Simulation summary

According to LDA, Sr2SnO4 (Cmce) has an effective mass of electrons of 0.40 mₑ.
According to PBEsol+U, KAg2VO4 (I-42m) has an effective mass of electrons of 0.97 mₑ.